Simulation summary

monoclinic HfO2 (P21/c), Y on Hf's site next to a vacancy of O, on the O site with 3 Hf neighbours at a mean 2.08 Å, net spin 0 μB at charge +1 and 1 μB at charge 0, in a metastable form at charge 0
functional: HISS
mass-weighted displacement ΔQ between the charge states (+1/0): 3.44 amu^½ Å
largest displacement of an atom between the charge states (+1/0): 0.28 Å

silicon (Si), oxygen interstitial complexed with a substitutional tellurium impurity, total spin moment of 1 μB in the +1 charge state and 0 μB in the 0 charge state
functional: DD-r²SCAN
remark: depends on the cell's size
mass-weighted displacement ΔQ between the charge states (+1/0): 0.47 amu^½ Å
largest displacement of an atom between the charge states (+1/0): 0.05 Å

wurtzite AlN (P63mc), C on Al's site, net spin 1 μB at charge -2 and 0 μB at charge -3, in a metastable form at charge -2
functional: DD-r²SCAN
remark: one charge is never the lowest (negative U)
mass-weighted displacement ΔQ between the charge states (-2/-3): 1.45 amu^½ Å
largest displacement of an atom between the charge states (-2/-3): 0.15 Å

gallium nitride (GaN), fluorine interstitial complexed with scandium substituting for gallium, total spin moment of 1 μB in the 0 charge state and 0 μB in the -1 charge state
functional: HISS
remark: one charge is never the lowest (negative U)
mass-weighted displacement ΔQ between the charge states (0/-1): 5.38 amu^½ Å
largest displacement of an atom between the charge states (0/-1): 0.60 Å

4H-silicon carbide, interstitial carbon complexed with chlorine substituting for carbon, C(h) site, total magnetization 1 μ_B (q = 0) and 0 μ_B (q = -1)
functional: r2SCAN
remark: it has rearranged away from the named sites
mass-weighted displacement ΔQ between the charge states (0/-1): 0.79 amu^½ Å
largest displacement of an atom between the charge states (0/-1): 0.07 Å

2H-molybdenum disulphide (P63/mmc, no. 194), nitrogen substituting for sulfur, total spin moment of 1 μB in the 0 charge state and 0 μB in the -1 charge state
functional: r2SCAN
remark: depends on the cell's size
mass-weighted displacement ΔQ between the charge states (0/-1): 0.38 amu^½ Å
largest displacement of an atom between the charge states (0/-1): 0.03 Å

α-quartz silica (P3221, no. 154), potassium interstitial complexed with carbon substituting for oxygen, M_tot = 2 μ_B at q = +1, M_tot = 1 μ_B at q = 0, metastable state at q = +1
functional: HISS
mass-weighted displacement ΔQ between the charge states (+1/0): 8.43 amu^½ Å
largest displacement of an atom between the charge states (+1/0): 1.17 Å

α-aluminum oxide (R-3c, no. 167), scandium substituting for aluminum, total spin moment of 0 μB in the 0 charge state and 1 μB in the -1 charge state
functional: HSE06
mass-weighted displacement ΔQ between the charge states (0/-1): 1.05 amu^½ Å
largest displacement of an atom between the charge states (0/-1): 0.09 Å

beta-gallium(III) oxide, bromine substituting for oxygen, O site with 3 Ga ligands, mean bond length 1.91 Å, net spin moment 0 μB when the charge is +3 and 1 μB when it is +2
functional: HSE06
remark: one charge is never the lowest (negative U)
mass-weighted displacement ΔQ between the charge states (+3/+2): 5.34 amu^½ Å
largest displacement of an atom between the charge states (+3/+2): 0.59 Å

wurtzite ZnO (P63mc), Se on O's site, net spin 0 μB at charge +2 and 1 μB at charge +1
functional: HISS
mass-weighted displacement ΔQ between the charge states (+2/+1): 8.98 amu^½ Å
largest displacement of an atom between the charge states (+2/+1): 0.98 Å

A-type lanthana, nickel substituting for lanthanum, M_tot = 2 μ_B at q = -1, M_tot = 1 μ_B at q = -2, metastable state at q = -2
functional: DD-r²SCAN
remark: it has rearranged away from the named sites
mass-weighted displacement ΔQ between the charge states (-1/-2): 7.78 amu^½ Å
largest displacement of an atom between the charge states (-1/-2): 0.88 Å

anatase titanium dioxide (I41/amd, no. 141), titanium vacancy, M_tot = 1 μ_B at q = -1, M_tot = 0 μ_B at q = -2, metastable state at q = -2
functional: DD-r²SCAN
remark: one charge is never the lowest (negative U)
mass-weighted displacement ΔQ between the charge states (-1/-2): 2.04 amu^½ Å
largest displacement of an atom between the charge states (-1/-2): 0.17 Å

monoclinic zirconium dioxide, zinc substituting for zirconium, total spin moment of 1 μB in the -1 charge state and 0 μB in the -2 charge state
functional: HISS
remark: one charge is never the lowest (negative U)
mass-weighted displacement ΔQ between the charge states (-1/-2): 3.48 amu^½ Å
largest displacement of an atom between the charge states (-1/-2): 0.26 Å

cadmium telluride (CdTe), gold substituting for cadmium, total spin moment of 1 μB in the 0 charge state and 0 μB in the -1 charge state
functional: r2SCAN
mass-weighted displacement ΔQ between the charge states (0/-1): 3.23 amu^½ Å
largest displacement of an atom between the charge states (0/-1): 0.07 Å

IGZO (InGaZnO4) (P2/m, no. 10), fluorine interstitial complexed with tungsten substituting for indium, cation-ordered structure, In site coordinated by 6 O, average distance 2.19 Å, total magnetic moment 0 μB for q = +2 and 1 μB for q = +1, metastable configuration for q = +1
functional: r2SCAN
mass-weighted displacement ΔQ between the charge states (+2/+1): 2.55 amu^½ Å
largest displacement of an atom between the charge states (+2/+1): 0.15 Å